According to r²SCAN, Ta at the Σ19(331)[1-10] STGB in fcc Cu (1 solute atom per 1.11 nm²) (remark: this method missed its lab check) has an energy change on moving the solute from a substitutional site in bulk Cu to the most stable segregation site of -0.52 eV.